Calculated properties

Al interstitial in a-As₂Se₃, Fermi level at the middle of the band gap by HSE06 on r2SCAN geometries (remark: the same calculation in r2SCAN missed its lab check; a learned potential made the glass; the guest binds to a flaw of the glass in some cells) -> energetically favored charge state 1 e
SiC [P6₃mc], P on C's site at the C core of the basal 90° Shockley partial, 4H polytype, Burgers vector 1/3⟨1-100⟩, line along ⟨11-20⟩, glide plane (0001), core structure: glide set, with the single-period reconstruction, one defect per 12.3 Å of line by HSE06 on r2SCAN geometries (remark: not checked against measurements) -> lowest-formation-energy charge state in the dislocation core, E_F at midgap 1 e, most stable charge state in the bulk with the Fermi level at mid-gap 1 e, charge transition level ε(+1/-1) at the dislocation core, relative to the bulk VBM 2.30 eV
an extra Co atom in amorphous MgAl2O4, Fermi level at mid-gap by PBEsol on r2SCAN geometries (remark: not checked against measurements; a learned potential made the glass) -> energetically favored charge state 1 e
an extra Rh atom in amorphous SiOₓ with x = 1.75, Fermi level at mid-gap by HSE06 on r2SCAN geometries (remark: not checked against measurements; the glass is a bond-switching model) -> energetically favored charge state 0.00 e
InP [F4̄3m], interstitial F at the In core of the 30° Shockley partial, Burgers vector 1/6⟨112⟩, line along ⟨110⟩, glide plane (111), core structure: glide set, with its core atoms paired along the line, one defect per 16.7 Å of line by HSE06 on r2SCAN geometries (remark: not checked against measurements) -> equilibrium charge state q at the dislocation core for E_F = E_VBM + 65% of E_g 1 e, stable q (bulk site, E_F 65% of the way from VBM to CBM) -1 e, charge transition level ε(+1/-1) in the bulk, relative to the VBM 0.38 eV
atomic Ni incorporated interstitially in silicon-rich a-SiN:H ([H] = 13 at.%), Fermi level at the middle of the band gap by DD-PBE0 on r2SCAN geometries (remark: not checked against measurements; the glass is a bond-switching model) -> energetically favored charge state 0.00 e
GaN [P6₃mc], H on N's site at the threading edge (a-type) dislocation, Burgers vector 1/3⟨11-20⟩, line along [0001], glide plane (1-100), core structure: 8 ring, one defect per 10.4 Å of line by HSE06 on r2SCAN geometries (remark: not checked against measurements) -> lowest-formation-energy charge state in the dislocation core, E_F at midgap 0.00 e, most stable charge state in the bulk with the Fermi level at mid-gap 2 e, charge transition level ε(+2/+1) at the dislocation core, relative to the bulk VBM 1.30 eV, charge transition level ε(+1/0) at the dislocation core, relative to the bulk VBM 1.43 eV, charge transition level ε(0/-1) at the dislocation core, relative to the bulk VBM 2.50 eV, charge transition level ε(-1/-2) at the dislocation core, relative to the bulk VBM 2.59 eV
an extra Ru atom in amorphous TeO2, Fermi level at mid-gap by r2SCAN (remark: not checked against measurements; a learned potential made the glass) -> energetically favored charge state 1 e
ZnO [P63mc], interstitial Na at the threading screw (c-type) dislocation, Burgers vector [0001], line along [0001], lowest core structure found, one defect per 10.4 Å of line by HSE06 on r2SCAN geometries (remark: not checked against measurements) -> lowest-formation-energy charge state in the dislocation core, E_F at midgap 1 e, most stable charge state in the bulk with the Fermi level at mid-gap 1 e
Ni interstitial in a-GeO₂, Fermi level at the middle of the band gap by HSE06 on r2SCAN geometries (remark: not checked against measurements; a learned potential made the glass) -> energetically favored charge state 2 e
Ti interstitial in a-AlN, Fermi level at the middle of the band gap by r2SCAN+rVV10 on r2SCAN geometries (remark: not checked against measurements; a learned potential made the glass; an electronic state is unsure) -> energetically favored charge state 1 e
C [Fd3̄m], Si on C's site at the 30° Shockley partial, Burgers vector 1/6⟨112⟩, line along ⟨110⟩, glide plane (111), core structure: glide set, with its core atoms paired along the line, one defect per 10.1 Å of line by HSE06 on r2SCAN geometries (remark: not checked against measurements) -> lowest-formation-energy charge state in the dislocation core, E_F at midgap 0.00 e, most stable charge state in the bulk with the Fermi level at mid-gap 0.00 e, charge transition level ε(0/-1) at the dislocation core, relative to the bulk VBM 3.96 eV, charge transition level ε(-1/-2) at the dislocation core, relative to the bulk VBM 3.97 eV